DFT results

transition-state theory on PBEsol with r²SCAN+rVV10's prefactor gives a lone iridium adatom at a B step on Ir(111) whose edge has aluminum in every second site (remark: the same calculation in r2SCAN+rVV10 missed its lab check on barriers; the adatom is metastable, as it's lower once it enters or rearranges the surface; the added element's arrangement is assumed) a hop frequency per pathway on the terrace at 25 °C of 5.4e+06 s⁻¹, a hop frequency per pathway on the terrace at 100 °C of 7.2e+07 s⁻¹, a hop frequency per pathway on the terrace at 250 °C of 1.4e+09 s⁻¹ and a hop frequency per pathway on the terrace at 400 °C of 7.2e+09 s⁻¹. transition-state theory on PBEsol predicts that a single Cu adatom at an W-substituted close-packed step of Cu(100), with every second edge atom replaced by W (remark: the same calculation in r2SCAN+rVV10 missed its lab check on barriers; the added element's arrangement is assumed) has a hop frequency per pathway on the terrace at 25 °C of 17 s⁻¹, a hop frequency per pathway on the terrace at 100 °C of 3300 s⁻¹, a hop frequency per pathway on the terrace at 250 °C of 1.3e+06 s⁻¹ and a hop frequency per pathway on the terrace at 400 °C of 3.5e+07 s⁻¹. transition-state theory on PBEsol gives a lone rhodium adatom at a B step on Rh(111) whose edge has cobalt in every second site (remark: the same calculation in r2SCAN+rVV10 missed its lab check on barriers; the added element's arrangement is assumed) a hop frequency per pathway on the terrace at 25 °C of 8.6e+08 s⁻¹, a hop frequency per pathway on the terrace at 100 °C of 4.2e+09 s⁻¹, a hop frequency per pathway on the terrace at 250 °C of 2.5e+10 s⁻¹ and a hop frequency per pathway on the terrace at 400 °C of 6.8e+10 s⁻¹.